Computed values

| crystal | space group | theory | magnetic moment [μB per atom] |
|---|---|---|---|
| monoclinic CuCo2FeO5 | #8 | r2SCAN+U | 0.00 |